Calculated properties

compound	functional	work of separation [J/m²]	shortest distance across [Å]	contact potential [eV]
Ti5Se4(100) on top of Nb5Se4(100), fit 3	r2SCAN+rVV10	2.12	2.53	-0.624